Simulation summary

Within WC, the (001) surface of La3NPBi (P21/m) (9.3 Å film) (remark: doubtful: it includes the strain energy of another functional's geometry) is found to have an E_surf of 0.73 J m-2. Within DFT-PBEsol, the point defect Si_In (site 1 of 3) in In₃Ga₃B₂As₈ (Pm) (1 in every 6 substituted) (remark: doubtful) is found to have a net spin magnetisation per cell of 0.175 μ_B and a maximum local spin moment of 0.029 μ_B. The point defect Mg_Zn in HfCuZn (P31m) (1 in every 9 substituted) was studied in SCAN+rVV10 (remark: doubtful: it includes the strain energy of another functional's geometry), where its substitutional energy equals 0.75 eV. A neutral Ga-on-In antisite (site 3 of 3) in In3Ga5Se6S2 (P3m1) (48-atom cell) was studied in r2SCAN+D3(BJ), where its calculated widest band gap in the vicinity of the Fermi level equals 0.943 eV and its calculated energy of the lowest unoccupied state relative to the highest occupied state equals 0.943 eV. The (100) surface plane of NaBH₃ (P1̄) (slab thickness = 14.3 Å) was studied in DFT (LDA) (remark: doubtful: a missing or small moment may come from starting with too little spin, or none), where its calculated bandgap energy equals 0.00 eV. The (100) surface plane of LaPdBi₂ (P4/nmm) (slab thickness = 9.3 Å) was studied in r2SCAN+SOC, where its electron work function equals 3.69 eV. Within AM05, the (111) surface plane of Cu₃Zn (Pm3̄m) (slab thickness = 8.4 Å) is found to have an electron work function of 4.80 eV. Within DFT-PBEsol, the point defect Hg_Au in CsAuNH₃ (C2/c) (1 in every 8 substituted) (remark: doubtful) is found to have a net spin magnetisation per cell of 0.331 μ_B and a maximum local spin moment of 0.023 μ_B. BaMoWO₆ (P312) was studied in r2SCAN+rVV10 (remark: doubtful: it includes the strain energy of another functional's geometry), where its BaW₂O₆–BaMo₂O₆ mixing energy (C2/m endmembers as reference) equals 31.70 meV per atom. KNiIrCl₆ (P312) was studied in DFT-r2SCAN, where its maximum local spin moment equals 1.583 μ_B. The (110) surface of RuNi4Ga5 (P4/mmm) (6.2 Å film) was studied in DFT-HSE06 (remark: doubtful: it includes the strain energy of another functional's geometry), where its E_surf equals 1.39 J m-2. The point defect Ge_Si (site 3 of 3) in Ca₂PtPd₃Si₄ (C222) (1 in every 12 substituted) was studied in DFT-PBEsol, where its substitutional energy equals 0.29 eV. Within DFT-r2SCAN, the point defect Mgᵢ⁰ in MgZr₆Bi₂ (P31m) (27-atom supercell) is found to have a max. displacement of host atoms of 1.342 Å. Within DFT-HSE06, the (101̄0) surface plane of VNiGa (P6₃/mmc) (slab thickness = 10.7 Å) is found to have an electron work function of 5.17 eV. HfTi₃Si₄ (Pmc2₁) was studied in DFT-r2SCAN, where its lattice parameter a equals 7.326 Å, its cell parameter along the b axis equals 5.061 Å and its lattice constant c equals 6.623 Å. Within HISS, a film, in (101̄0) orientation, of Nb₄V₂C₃ (film thickness ca. 9 Å, Miller–Bravais indices {11-20} in the hexagonal parent, Hf substitution at the outermost Nb positions) is found to have an electron work function of 2.96 eV. Within r2SCAN+rVV10, Te substituting for Sb in Ge2SbS3 (P-1) (1 in 6) is found to have a lattice parameter a of 3.561 Å, a cell parameter along the b axis of 7.506 Å, a lattice constant c of 10.57 Å, a ⟨d_NN⟩ (dopant site, 2-fold coordination) of 2.505 Å and a ΔV/V (per-atom volumes) of 0.117 %. The (001) surface of YPd4Sb2 (P42/mnm) (4.3 Å film) was studied in SevenNet-0 (machine-learned potential), where its E_surf equals 0.91 J m-2. Within optB88-vdW, InGa₅P₆ (R3) is found to have a calculated widest band gap in the vicinity of the Fermi level of 1.158 eV and a calculated energy of the lowest unoccupied state relative to the highest occupied state of 1.158 eV. A neutral Mo vacancy (next to 4 Nb and 4 Ta) in TaNb3Mo4 (Pmmm) (32-atom cell, from the pure elements) was studied in DFT-r2SCAN, where its energy of formation equals 3.38 eV. Within HSE12s, the (110) surface of HfZrO4 (I41/amd) (3.6 Å film) is found to have a calculated minimum direct band gap of 5.347 eV. Cu₄MnSe₄ (I4̄2m) was studied in PET-OMat-S (machine-learned potential), where its compression modulus equals 62 GPa. GeBiTe3 (P-1) was studied in rVV10, where its lattice parameter a equals 4.336 Å, its cell parameter along the b axis equals 7.342 Å and its lattice constant c equals 10.44 Å. Within DFT-PBEsol, the point defect Sn_Al (site 2 of 5) in La₂AgAl₇ (P4̄m2) (1 in every 28 substituted) is found to have a substitutional energy of 0.37 eV.